DFT results

Within SOGGA11, neutral Ca_i in CaZn [Cmcm] (cell size N_atoms = 24) is found to have an average DOS within approximately ±0.4 eV of the Fermi level of 0.721 states/eV per atom.